First-principles data

Formula	Symmetry	System	Method	Mean atomic volume [Å^3/atom]
BaPbTi2O6	P4/mmm, No. 123	-	GGA-PBE	12.8
MgInAlO4	R3m, No. 160	+1.6% biaxial strain in the (0001) plane	GGA-PBEsol	11.4